First-principles data

formula; space group; case; theory; result
ordered CdAlSi0.5Ge0.5O4F; C2; -0.8% uniaxial strain along [010]; HSE06 hybrid DFT; "longest distance from Al to its first shell of neighbours 1.902 Å; mean transverse strain 0.284 %"
Ru3Pd3Al5Sn; Cmm2; -1% biaxial strain in the (001) plane; r2SCAN meta-GGA; "longest distance from Al to its first shell of neighbours 3.251 Å; strain normal to the (001) plane 0.917 %"
Ag3Au5Al6; Amm2; -; r2SCAN meta-GGA; longest distance from Al to its first shell of neighbours 3.452 Å
Cr6Al2GaB6; C2/m; +1% biaxial strain in the (100) plane; r2SCAN meta-GGA; "longest distance from Al to its first shell of neighbours 2.272 Å; strain normal to the (100) plane -0.416 %"
WAlO4; C2/m; +2.4% biaxial strain in the (001) plane; HSE06 hybrid DFT; "longest distance from Al to its first shell of neighbours 1.938 Å; strain normal to the (001) plane -2.240 %"
In2GaAlN4; Imm2; +2% biaxial strain in the (001) plane; HSE06 hybrid DFT; "longest distance from Al to its first shell of neighbours 1.954 Å; strain normal to the (001) plane -2.531 %"
NbW2Pt2Al4; C222; at 4 GPa; r2SCAN meta-GGA; "longest distance from Al to its first shell of neighbours 2.822 Å; change in volume -1.939 %"
TiNbW2Al12; Pmmm; +1% uniaxial strain along [100]; r2SCAN meta-GGA; "longest distance from Al to its first shell of neighbours 2.863 Å; mean transverse strain -0.287 %"
ordered AlAs0.8Sb0.2; Imm2; +1.2% biaxial strain in the (001) plane; HSE06 hybrid DFT; "longest distance from Al to its first shell of neighbours 2.654 Å; strain normal to the (001) plane -1.144 %"
Y4Al5Zn; Amm2; -; r2SCAN meta-GGA; longest distance from Al to its first shell of neighbours 2.652 Å
Ag5Al6; Immm; at 4.5 GPa; DFT (PBEsol); "longest distance from Al to its first shell of neighbours 3.150 Å; change in volume -4.394 %"
Sc3Ga2Al3P8; Cmm2; +0.8% biaxial strain in the (001) plane; r2SCAN meta-GGA; "longest distance from Al to its first shell of neighbours 2.393 Å; strain normal to the (001) plane -0.887 %"
ordered Ga0.2Al0.8As0.2Sb0.8; Imm2; -; r2SCAN meta-GGA; longest distance from Al to its first shell of neighbours 2.681 Å
Al3B4P5As2; Imm2; -0.75% biaxial strain in the (010) plane; r2SCAN meta-GGA; "longest distance from Al to its first shell of neighbours 2.371 Å; strain normal to the (010) plane 0.419 %"
ordered In0.5Al0.5Cl3; C2; +1% uniaxial strain along [100]; HSE06+D3; "longest distance from Al to its first shell of neighbours 2.333 Å; mean transverse strain -0.251 %"
ordered Ga0.25Al0.75As0.5P0.5; Pm; -3% uniaxial strain along [010]; r2SCAN meta-GGA; "longest distance from Al to its first shell of neighbours 2.451 Å; mean transverse strain 0.695 %"
Co2Ni2AgAl5; P2/m; at 4 GPa; r2SCAN meta-GGA; "longest distance from Al to its first shell of neighbours 3.089 Å; change in volume -2.258 %"
Ga2Al2NP3; Cm; +1% biaxial strain in the (100) plane; HSE06 hybrid DFT; "longest distance from Al to its first shell of neighbours 2.096 Å; strain normal to the (100) plane -0.442 %"
AlIn2Sb3; Imm2; -2% uniaxial strain along [100]; r2SCAN meta-GGA; "longest distance from Al to its first shell of neighbours 3.741 Å; mean transverse strain 0.155 %"
monoclinic AlNbO4; C2/m; -0.8% uniaxial strain along [010]; r2SCAN meta-GGA; "longest distance from Al to its first shell of neighbours 1.971 Å; mean transverse strain 0.216 %"
Pt2Al; Pnma; +1.5% biaxial strain in the (100) plane; r2SCAN meta-GGA; "longest distance from Al to its first shell of neighbours 2.946 Å; strain normal to the (100) plane -1.423 %"
Ca2AlCrF10; P-1; -; HSE06 hybrid DFT; longest distance from Al to its first shell of neighbours 1.869 Å
NbMoCu3Al3; Pmm2; -1.2% uniaxial strain along [001]; r2SCAN meta-GGA; "longest distance from Al to its first shell of neighbours 2.945 Å; mean transverse strain 0.422 %"
InAlSe3; Cmc21; -1.5% biaxial strain in the (010) plane; HSE06+D3; "longest distance from Al to its first shell of neighbours 2.417 Å; strain normal to the (010) plane 1.373 %"